| formula | system | theory | lattice constant a [Å] | lattice constant b [Å] | mean distance to the nearest neighbour [Å] | height between the outermost atoms [Å] |
|---|---|---|---|---|---|---|
| MoNb | (010) film, thickness ≈ 9 Å, indexed as {110} in the underlying cubic cell | DFT-PBE | 3.233 | 4.527 | 2.732 | 6.919 |